Si + In system (two neutral atoms in free space), lowest state found, referenced to the free atoms by scalar-relativistic MP2 (remark: not checked against measurements) → interaction energy at a separation of 1.2 Å 45.26 eV, interaction energy at a separation of 1.3 Å 29.97 eV, interaction energy at a separation of 1.4 Å 19.87 eV, interaction energy at a separation of 1.5 Å 13.12 eV, interaction energy at a separation of 1.6 Å 8.144 eV, interaction energy at a separation of 1.8 Å 2.492 eV
an isolated pair of neutral Sb and Bi atoms, lowest electronic state found, relative to the separate atoms by scalar-relativistic r2SCAN (remark: not checked against measurements; lacks spin-orbit coupling, which matters here) → interaction energy at a separation of 2 Å 3.040 eV, interaction energy at a separation of 2.2 Å -0.771 eV, interaction energy at a separation of 2.4 Å -2.205 eV
an isolated pair of neutral Xe and Tl atoms, lowest electronic state found, relative to the separate atoms by scalar-relativistic MP2 (remark: not checked against measurements; lacks spin-orbit coupling, which matters here) → interaction energy at a separation of 2 Å 9.767 eV, interaction energy at a separation of 2.2 Å 5.114 eV, interaction energy at a separation of 2.4 Å 2.652 eV, interaction energy at a separation of 2.6 Å 1.328 eV, interaction energy at a separation of 2.8 Å 0.619 eV, interaction energy at a separation of 3 Å 0.248 eV
He + Sr system (two neutral atoms in free space), lowest state found, referenced to the free atoms by scalar-relativistic LDA (remark: not checked against measurements) → interaction energy at a separation of 0.07 Å 9114.8 eV, interaction energy at a separation of 0.1 Å 5340.3 eV, interaction energy at a separation of 0.125 Å 3712.1 eV, interaction energy at a separation of 0.15 Å 2694.0 eV, interaction energy at a separation of 0.2 Å 1555.0 eV, interaction energy at a separation of 0.25 Å 991.1 eV